DFT results

In3GaN4(230) slab (space group Pmn21, orthorhombic) by r²SCAN → E_surf 1.6 J m-2
Hf4Ta2GaC5 (space group P63/mmc, hexagonal) by r²SCAN → average volume per atom 13 Å3/atom
LuBN2 (space group R-3c, rhombohedral) by r²SCAN → magnetic moment 0.0 μB per atom
P42/mnm TaO2(100) on F-43m BeTe(110) by r2SCAN+rVV10 with HSE06 band edges (remark: this method failed a lab check: a barrier's change between two metals on one substrate) → electron barrier height 1.89 eV, hole barrier height 0.490 eV